Computed values

HSE06 with spin-orbit coupling where it matters, at 300 K gives WSnAg₆S₈ (F4̄3m) a density-of-states mass of the holes in HSE06 of 4.65 mₑ. HSE06 with spin-orbit coupling where it matters, at 300 K gives Na3InS3 (C2/c) a density-of-states mass of the holes in HSE06 of 2.22 mₑ.